{"formula": "Sr3Ir2O9", "sg": "R-3c, #167", "xc": "r²SCAN", "density ρ [g/cm^3]": 7.21, "decomposition energy (negative if stable) [meV per atom]": 26, "energy of cohesion [eV atom⁻¹]": 5.09}